compound  space group  case  theory  remark  result  experiment
NiPt5Cu4  P4/mmm  -  PBEsol  without LO-TO splitting  maximum zone-center phonon frequency (no LO-TO splitting) 249 cm-1  -
FePt3Cd2  P4/mmm, No. 123  -  PBEsol  -  atomic volume 15.6 Å^3/atom  -
NiPd3InBi  P3m1, No. 156  -  SCAN  doubtful: it includes the strain energy of another functional's geometry  formation enthalpy -0.15 eV/atom  -
BiN2F5  Immm, No. 71  -  rev-vdW-DF2  -  formation enthalpy -1.37 eV/atom  -
Ca2InBi5  I4/mmm, No. 139  -  vdW-DF2  -  atomic volume 34.8 Å^3/atom  -
HfTiRh6In4  Amm2  -  r2SCAN  -  atomic volume 16.3 Å^3/atom  -
Pb2ZnGe2O7  P-42_1m, No. 113  at 9 GPa  HSE06  -  computed direct gap E_g,dir 3.296 eV; median energy of optical excitations 8.968 eV  -
MoCo7  P-6m2, No. 187  -  LDA  -  lowest ω_opt(Γ) (< 0 if imaginary) 141.9 cm-1  -
CSi4  I41/amd  -  HSEsol  -  computed VBM–CBM gap 0.00 eV  Si0.8C0.2 (alloy, amorphous): band gap = 2.0 eV (film, plasma-deposited from SiH4 and C2H4)
Ba2LuBiO6  P4/mmm  P4/mmm order with 33% unlike pairs  AM05  doubtful: it includes the strain energy of another functional's geometry  energy difference ΔE with respect to the Fm-3m ordered configuration 68.11 meV atom⁻¹  -
Rb2KAg3Sb2  R-3m  -  r2SCAN  -  cell parameter a 6.357 Å; unit-cell parameter c 22.91 Å; density 4.828 g cm⁻³; nearest-neighbor distance averaged over all atoms 3.122 Å; shortest bond length from Rb to its first coordination sphere 3.649 Å; longest Rb–neighbour distance in the first coordination sphere 4.102 Å  -
KTlI2  R-3m  -  r2SCAN  -  computed direct gap E_g,dir 3.463 eV  -